Calculated properties

Mg3ZnSeS3 (Pm-3m); SevenNet-l3i5 (machine-learned potential) (remark: doubtful: the cell and its end members may not have kept one structure); ΔH_mix relative to Mg3ZnS4 (Pm-3m) and Mg3ZnSe4 (Pm-3m): 28.80 meV/atom